Q: What does PBE0 give for ordered LaCl1.5Br1.5 (space group Pm) (under +1.8% shear between [010] and [001])?
A: The computed band-gap energy is 5.7 eV.

Task: estimate the DFT-PBE result for Fe2Ni2N (space group Cmmm) (remark: doubtful: it includes the strain energy of another functional's geometry).
Answer: formation energy from the elements 0.0 eV per atom

Task: estimate the hybrid DFT (HSE06) result for layered perovskite LiLaTiO4 (-2.25% isotropic strain within the (001) plane).
Answer: computed band-gap energy 3.9 eV

Q: What does MACE-MPA-0+D3(BJ) (machine-learned potential) give for Mo2SSe2Te (space group P3m1) (uniaxial [0001] strain of -2.25%)?
A: The E_strain is 1.901 meV atom⁻¹ and the axial stress under uniaxial loading (tensile positive) is -1.394 GPa.

Task: estimate the DFT-PBE result for NaLiS2 (space group P63/mmc) (+2.25% biaxial strain in the (0001) plane).
Answer: conduction-band effective mass 0.41 m0

Q: What does SevenNet-l3i5 (machine-learned potential) give for Sr2MnNiO6 (space group P4/mmm)?
A: The mean atomic volume is 12 Å^3/atom.

Task: estimate the DFT-PBEsol result for silver tetrathiophosphate (Ag3PS4) (space group Pmn21) ((001) plane strained biaxially by +3.6%, remaining dimensions unchanged).
Answer: hole conductivity effective mass (directional harmonic mean) 0.828 m0, E_strain 20.03 meV atom⁻¹ and average in-plane stress (tensile positive) 4.076 GPa

Q: What does DFT (r2SCAN) give for NiZnSi2O6 (space group C2/c)?
A: The largest atomic spin magnetic moment is 1.720 μB.

Task: estimate the rigid-ion Morse (force field) result for CaSrSn2O6 (space group P4/mmm) (remark: without LO-TO splitting).
Answer: highest-frequency Γ mode without LO–TO splitting 836 cm⁻¹

Q: What does DFT-PBEsol give for MnFe2 (space group C2/m) (-2.25% uniaxial strain along [100]) (remark: doubtful)?
A: The longest Mn bond length in the first coordination shell is 2.449 angstrom and the strain averaged over the two transverse directions is 0.416 %.

Task: estimate the DFT-PBE result for Ge3NiP3 (space group P21).
Answer: computed k-mesh bandgap (can be wider than the actual bandgap, values under 0.1 eV given as 0) 0.00 eV

Task: estimate the WC result for Sr2HfTiO6 (space group Amm2).
Answer: formation energy from the elements -3.5 eV per atom

Q: What does DFT-PBEsol give for ordered Cd0.2Mg0.8O (space group I-4m2) (+0.8% isotropic strain within the (001) plane)?
A: The mean atomic volume is 13 Å^3/atom.

Q: What does DFT (r2SCAN) give for Ti3Al5 (space group Pmmm) (+1.5% isotropic strain within the (001) plane)?
A: The DOS near E_F (about ±0.2 eV) is 0.535 states/eV per atom, the E_strain is 4.669 meV atom⁻¹ and the average in-plane stress (tensile positive) is 3.240 GPa.

Task: estimate the DFT-PBEsol result for Sr2HfPbO6 (space group Fm-3m).
Answer: hole conductivity effective mass (directional harmonic mean) 1.229 m0

Q: What does PBE+D3(BJ) give for CuSiO3 (space group Pmn21) (at 1 GPa)?
A: The a-axis lattice constant is 2.843 angstrom, the unit-cell edge length c is 9.516 angstrom, the density ρ is 3.913 g cm⁻³, the ⟨d_NN⟩ is 1.665 angstrom, the min. Cu–1NN distance is 1.803 angstrom and the longest Cu bond length in the first coordination shell is 1.859 angstrom.

Q: What does DFT-PBE give for dinickel silicide (Ni2Si) (space group Fm-3m)?
A: The DOS near E_F (about ±0.2 eV) is 0.714 states/eV per atom and the average electron speed at the Fermi level is 4.299 10⁵ m/s.

Task: estimate the DFT-PBE result for YAl2BN4 (space group Pm).
Answer: computed band-gap energy 1.9 eV

Q: What does rev-vdW-DF2 give for In2B3N5 (space group Fmm2)?
A: The mean atomic volume is 12 Å^3/atom.

Q: What does DFT-PBE give for Ca2ZnN2 (space group I4/mmm) (remark: doubtful)?
A: The ε_∞ (isotropic average) is 6.312 and the mean long-wavelength refractive index is 2.513.

Q: What does CHGNet 0.3.0 (machine-learned potential) give for LaNi3 (space group R-3m) (+1% isotropic strain within the (0001) plane)?
A: The E_strain is 1.335 meV atom⁻¹ and the average in-plane stress (tensile positive) is 1.333 GPa.

Task: estimate the HSE06@PBE result for PbZnS2 (space group P3m1).
Answer: computed band-gap energy 1.5 eV

Q: What does PBE+D3(BJ) give for CsLuS2O8 (space group C2/m)?
A: The conduction-band effective mass is 0.73 m0.

Task: estimate the DFT-PBEsol result for L12 Ni3Ga.
Answer: net magnetic moment μ 0.2 μ_B/atom
Measurements on Ni3Ga (Pm-3m) find a saturation moment per atom of 0.029 μB (doped with 0.1 at.% Fe; printed per Fe atom, magnetization).